First-principles data

layered hexagonal (held flat) ZnS with Cd on 4.17% of the cation sites, stress-free, one quasi-random Zn46Cd2S48 cell
functional: r2SCAN+rVV10
volume per cation: 39.37 Å^3
ratio of the c to the a lattice parameter: 1.469